Within r2SCAN, Zn2V2O7 (P-1) is found to have a density of 4.49 g cm⁻³, an energy relative to competing phases of 34 meV/atom and an E_coh per atom of 5.14 eV/atom.
Mg2CrBi (P-3m1) was studied in r²SCAN+rVV10, where its ΔEf equals -0.11 eV/atom.
Ta3CoB3 (Cmcm) was studied in r2SCAN, where its density equals 13.65 g cm⁻³, its energy relative to competing phases equals 14 meV/atom, its E_coh per atom equals 7.49 eV/atom and its DOS at EF equals 0.27 per eV per atom.
Within r2SCAN, Mn2TaO6 (P42nm) is found to have a magnetic moment per atom of 0.00 μB per atom.
Na3BiNi2O6 (C2/m) was studied in r²SCAN+U, where its bulk modulus B equals 111 GPa.
Within r²SCAN+U, Fe21Al8O40 (P1) is found to have a cell volume per atom of 10.5 Å^3/atom.
Within HSE06, La3AcAl4O12 (R-3c) is found to have a calculated band gap of 5.33 eV.
Within r2SCAN, CaFe2ScN3 (P42/mmc) is found to have a ΔEf of -0.95 eV/atom.
Fe7(BF4)2F19 (R-3) was studied in r²SCAN+U, where its ΔEf equals -2.57 eV/atom.
Within r²SCAN+rVV10, BaZrSeS2 (Pnma) is found to have a cell volume per atom of 25.2 Å^3/atom.
Within r²SCAN+rVV10, the (001) surface of LuOCl (P4/nmm) is found to have an E_vac − E_VBM of 7.79 eV.
Within r2SCAN, NiPd (P4/nmm) is found to have a ΔEf of 0.01 eV/atom.
Within r²SCANh, MgZnS2 (Pca21) is found to have a cell volume per atom of 21.1 Å^3/atom.
V4(BO4)(PO4) (F-43m) was studied in r²SCAN+U, where its cell volume per atom equals 9.3 Å^3/atom.
Ir3SbO8 (Immm) was studied in r2SCAN, where its bulk modulus B equals 269 GPa.
ZrTaN3 (Pnma) was studied in r2SCAN, where its ΔEf equals -1.45 eV/atom.
Within r²SCAN with spin-orbit coupling in second variation, Mn2Te3 (P-31c) is found to have an orbital moment mL of the most magnetic atom calculated with r²SCAN of 0.033 Bohr magnetons.
Within r2SCAN, CaCuSnS2 (Pm) (spin-paired calculation) is found to have a density of 4.41 g cm⁻³, an E_coh per atom of 4.14 eV/atom and a DOS at EF of 0.065 per eV per atom.
Sc4MoN4 (P4/nmm) was studied in r2SCAN, where its density equals 5.14 g cm⁻³, its energy relative to competing phases equals 41 meV/atom, its E_coh per atom equals 6.44 eV/atom and its DOS at EF equals 0.19 per eV per atom.
Cu2MnSnO4 (C2/m) was studied in r²SCAN+U, where its density equals 5.78 g cm⁻³ and its energy relative to competing phases equals 50 meV/atom.
Within r²SCAN+U, Ag2NiCl6 (C2/m) is found to have a bulk modulus B of 14 GPa.
Fe2Ru2CuGa7(111) (C2) was studied in r2SCAN, where its surface energy γ equals 1.24 J m⁻².
Within r²SCAN+U, Li2FeF4 (Cmmm) is found to have a density of 2.38 g cm⁻³ and an energy relative to competing phases of 213 meV/atom.
Within r2SCAN, RhRu2O6 (P42/mnm) is found to have a magnetic moment per atom of 0.00 μB per atom.